Calculated properties

According to r2SCAN+rVV10, CaYbPBr [R3m] has a ratio of absorption cross-section to particle volume for a small sphere suspended in water at wavelengths of 400 to 700 nm of 6.2 μm²/μm³ and a ratio of absorption cross-section to particle volume for a small sphere suspended in water at wavelengths of 700 to 1350 nm of 5.6 μm²/μm³.
According to r2SCAN+rVV10, 1T-Se2Ti has a ratio of absorption cross-section to particle volume for a small sphere suspended in water at wavelengths of 400 to 700 nm of 15 μm²/μm³ and a ratio of absorption cross-section to particle volume for a small sphere suspended in water at wavelengths of 700 to 1350 nm of 4.1 μm²/μm³.
According to r2SCAN, Ir5Sc2Si2Zn [P4/mbm] has a ratio of absorption cross-section to particle volume for a small sphere suspended in water at wavelengths of 400 to 700 nm of 15 μm²/μm³ and a ratio of absorption cross-section to particle volume for a small sphere suspended in water at wavelengths of 700 to 1350 nm of 3.7 μm²/μm³.
According to r2SCAN, IrLaOSb [P4/nmm] has a ratio of absorption cross-section to particle volume for a small sphere suspended in water at wavelengths of 400 to 700 nm of 13 μm²/μm³ and a ratio of absorption cross-section to particle volume for a small sphere suspended in water at wavelengths of 700 to 1350 nm of 5.5 μm²/μm³.
According to r2SCAN, Ge4Pd3PtSr2 [P-4m2] has a ratio of absorption cross-section to particle volume for a small sphere suspended in water at wavelengths of 400 to 700 nm of 36 μm²/μm³ and a ratio of absorption cross-section to particle volume for a small sphere suspended in water at wavelengths of 700 to 1350 nm of 3.9 μm²/μm³.
At the r2SCAN level, CaYPdGa [Amm2] shows a ratio of absorption cross-section to particle volume for a small sphere suspended in water at wavelengths of 400 to 700 nm of 30 μm²/μm³ and a ratio of absorption cross-section to particle volume for a small sphere suspended in water at wavelengths of 700 to 1350 nm of 5.7 μm²/μm³.
At the r2SCAN level, CaYSi4 [Immm] shows a ratio of absorption cross-section to particle volume for a small sphere suspended in water at wavelengths of 400 to 700 nm of 19 μm²/μm³ and a ratio of absorption cross-section to particle volume for a small sphere suspended in water at wavelengths of 700 to 1350 nm of 4.0 μm²/μm³.
According to r2SCAN, Mg2Ga8Al [P4/mmm] has a ratio of absorption cross-section to particle volume for a small sphere suspended in water at wavelengths of 400 to 700 nm of 4.5 μm²/μm³ and a ratio of absorption cross-section to particle volume for a small sphere suspended in water at wavelengths of 700 to 1350 nm of 1.4 μm²/μm³.
According to r2SCAN, La2MgPt2Al3 [Cm] has a ratio of absorption cross-section to particle volume for a small sphere suspended in water at wavelengths of 400 to 700 nm of 19 μm²/μm³ and a ratio of absorption cross-section to particle volume for a small sphere suspended in water at wavelengths of 700 to 1350 nm of 5.6 μm²/μm³.
At the r2SCAN level, As2IrRuSr [I-4m2] shows a ratio of absorption cross-section to particle volume for a small sphere suspended in water at wavelengths of 400 to 700 nm of 16 μm²/μm³ and a ratio of absorption cross-section to particle volume for a small sphere suspended in water at wavelengths of 700 to 1350 nm of 5.3 μm²/μm³.
According to r2SCAN, Ba3Ga4Ge2 [C2/m] has a ratio of absorption cross-section to particle volume for a small sphere suspended in water at wavelengths of 400 to 700 nm of 13 μm²/μm³ and a ratio of absorption cross-section to particle volume for a small sphere suspended in water at wavelengths of 700 to 1350 nm of 5.5 μm²/μm³.
At the r2SCAN level, Ag2La3Mg9 [Immm] shows a ratio of absorption cross-section to particle volume for a small sphere suspended in water at wavelengths of 400 to 700 nm of 23 μm²/μm³ and a ratio of absorption cross-section to particle volume for a small sphere suspended in water at wavelengths of 700 to 1350 nm of 4.7 μm²/μm³.